An O atom (neighbours Ga at 1.88 Å (which has 5 O), Zn at 2.10 Å (5 O), In at 2.14 Å (5 O), In at 2.35 Å (5 O); 2.62 Å from the defect) at an O vacancy (charge 0; the missing O was bonded to 3 In and 1 Zn; nearest metals Zn at 1.6 Å, In at 2.0 Å, In at 2.3 Å, In at 2.5 Å and Zn at 3.0 Å) in amorphous InGaZnO4 (1 eV broadening, energy scale calibrated to ZnO's measured peak) was studied in LAK with a full core hole on r²SCAN geometries (remark: such values missed their lab check; a learned potential made the glass), where its O K-edge XANES onset energy at σ = 0.25 Mb equals 531.29 eV, its O K-edge XAS centroid (528–548 eV) equals 538.59 eV, its energy of the 1st of 3 peaks in the oxygen K-edge X-ray absorption spectrum equals 534.5 eV, its O K-edge absorption peak energy (2nd of 3 peaks) equals 540.5 eV and its O K-edge absorption peak energy (3rd of 3 peaks) equals 544.8 eV.